Calculated properties

an O vacancy in a stack of monoclinic HfO2(010) between Mo(110) electrodes, 9.2 Å from the electrode's outer plane at interface 1, in the monoclinic HfO2, at a site bonded to 4 Hf, 9.4×10¹³ per cm²; DFT (r2SCAN) (remark: one site in one model); defect charge state with EF aligned to the electrode Fermi level: 0.00 e; number of electrons transferred from the defect to the electrode (Bader): 0.00; shortest Hf-Hf distance across the vacancy: 3.39 Å
O vacancy in an m-HfO2(001) stack contacted on both sides by TiN(111) electrodes, 7.3 Å from the electrode's outer plane at interface 2, in the monoclinic HfO2, at a site bonded to 3 Hf, 6.3×10¹³ per cm²; DFT (r2SCAN) (remark: one site in one model); defect charge state with EF aligned to the electrode Fermi level: 0.00 e; number of electrons transferred from the defect to the electrode (Bader): 0.03; shortest Hf-Hf distance across the vacancy: 3.33 Å